Computed values

r2SCAN+rVV10 run on SrSiTeO6 (space group P312), (2-1-12) surface finished: E_vac − E_CBM (semilocal DFT) = 2.80 eV, E_vac − E_VBM (semilocal DFT) = 7.33 eV
r2SCAN+rVV10 run on Mg4ZnO5 (space group C2/m), (31-2) surface finished: E_vac − E_CBM (semilocal DFT) = 0.57 eV, E_vac − E_VBM (semilocal DFT) = 5.16 eV
r2SCAN+rVV10 run on luzonite-type Ga₃InP₄, (110)-oriented surface finished: E_vac − E_CBM (semilocal DFT) = 3.86 eV, E_vac − E_VBM (semilocal DFT) = 5.47 eV
r2SCAN+rVV10 run on alpha-SrSiO₃, (101̄)-oriented surface finished: E_vac − E_CBM (semilocal DFT) = 2.01 eV, E_vac − E_VBM (semilocal DFT) = 7.26 eV